First-principles data

* brownmillerite Ba2In2O5: r2SCAN, for one domain at 0 K absolute value of the piezoelectric charge constant d_33 along the c axis 5.1 pC/N
* Mg3MoN4 (#31): r2SCAN, for one domain at 0 K absolute value of the piezoelectric charge constant d_33 along the c axis 15.3 pC/N
* chalcopyrite CuGaTe2 (#122): r2SCAN, for one domain at 0 K absolute value of the piezoelectric charge constant d_33 along the c axis 0.0 pC/N
* ordered Mg0.8Cd0.2S (#119): r2SCAN, for one domain at 0 K absolute value of the piezoelectric charge constant d_33 along the c axis 0.0 pC/N
* In2AlN3 (P63mc): r2SCAN, for one domain at 0 K absolute value of the piezoelectric charge constant d_33 along the c axis 5.0 pC/N
* MgMnTe2 (#122): r2SCAN, for one domain at 0 K absolute value of the piezoelectric charge constant d_33 along the c axis 0.0 pC/N
* K2SeS2 (#36): r2SCAN+rVV10, for one domain at 0 K absolute value of the piezoelectric charge constant d_33 along the c axis 5.7 pC/N
* chalcopyrite ZnSnAs2 (I-42d): r2SCAN, for one domain at 0 K absolute value of the piezoelectric charge constant d_33 along the c axis 0.0 pC/N